Hf3Zr2Si4 [P2_1/c] was studied in r²SCAN, where its magnetic moment per atom equals 0.00 μ_B/atom. ordered Bi2Te1.5S1.5 [R3m] was studied in HSE06+D3, where its magnetic moment per atom equals 0.00 μ_B/atom. Within r²SCAN+rVV10, Sc2GeSe [R-3m] is found to have a magnetic moment per atom of 0.00 μ_B/atom. Within HSE, LuInO3 [P6_3cm] is found to have a magnetic moment per atom of 0.00 μ_B/atom. Sc3CrO6 [R-3] was studied in r²SCAN+U (remark: the magnetic order is undecided), where its magnetic moment per atom equals 0.30 μ_B/atom. Within r²SCAN+rVV10, Nb3C2 [P-3m1] is found to have a magnetic moment per atom of 0.00 μ_B/atom. Within rev-vdW-DF2, PaCF [C2/m] (remark: the magnetic order is undecided) is found to have a magnetic moment per atom of 0.05 μ_B/atom. Within r²SCAN, CoGe2 [Fm-3m] is found to have a magnetic moment per atom of 0.00 μ_B/atom. Within r²SCAN, Dy2Fe14Al3 [R-3m] (remark: 4f moments left out) is found to have a magnetic moment per atom of 1.79 μ_B/atom. Within r²SCAN, Zr6NiBi2 [P-62m] is found to have a magnetic moment per atom of 0.00 μ_B/atom. CuPt-ordered GaAs0.5P0.5 was studied in r²SCAN+rVV10, where its magnetic moment per atom equals 0.00 μ_B/atom. TiMoN2 [P2_1/m] was studied in r²SCAN, where its magnetic moment per atom equals 0.00 μ_B/atom.